Calculated properties

ordered Cd₀.₇₅Zn₀.₂₅Se [P4̄3m, #215]
functional: r²SCAN+rVV10
volume per atom: 27 Å^3/atom

LaIr₃Ge₂ [P6/mmm, #191]
functional: r2SCAN
rigidity modulus: 102 GPa
tensile modulus: 261 GPa

TaAu₄ [I4/mmm, #139]
functional: PBEsol
calculated bandgap energy: 0.0 eV

Bi₂CuFeO₆ [R3, #146]
functional: r²SCAN+U
calculated bandgap energy: 0.5 eV

RbIrS2 [R-3m]
functional: r2SCAN
calculated bandgap energy: 1.5 eV

BiInO₄ [P2/c, #13]
functional: r²SCAN+rVV10
volume per atom: 13 Å^3/atom

trisilver phosphate [P3̄m1, #164]
functional: an optimally tuned hybrid (PBE-based)
optimally tuned short-range exact-exchange fraction: 37.4 %
spatial spread of the Wannier orbital on which the hybrid functional is tuned: 1.03 Å²

Fe5SiB2 [I4/mcm]
functional: r²SCAN+DMFT at 600 K with a fixed double counting
smaller of the magnetic-ion shares of the valence and conduction band edge states in DMFT, taken as 0 when no gap exists or a wide band sets it: 0.00 %
DMFT lasting moment m averaged over the Fe sites: 0.74 μB

Ni₅Al₂ [Cccm, #66]
functional: r2SCAN
volume per atom: 11 Å^3/atom

Ag₂SiS₃ [P2₁/c, #14]
functional: TASK
calculated energy difference ΔE_g between the smallest direct and fundamental band gaps in TASK: 0.21 eV

Y₃SiTe₂ [Immm, #71]
functional: r²SCAN+rVV10
rigidity modulus: 42 GPa
tensile modulus: 105 GPa

CaPd₅Ga₂ [I4/mmm, #139], spin-paired calculation
functional: r2SCAN
calculated bandgap energy: 0.0 eV